Calculated properties

| Formula | Symmetry | Case | Functional | Computed band gap [eV] |
|---|---|---|---|---|
| CaGeTe2 | R-3m | at 3 GPa | r²SCAN0 | 2.69 |